Simulation summary

| formula | symmetry | method | remark | enthalpy of mixing ΔH_mix from the P222 end members AuCuHgI4 and NaCuHgI4 [meV/atom] |
|---|---|---|---|---|
| NaAuCu2Hg2I8 | F222 | DFT-PBEsol | doubtful: it includes the strain energy of another functional's geometry | 6.646 |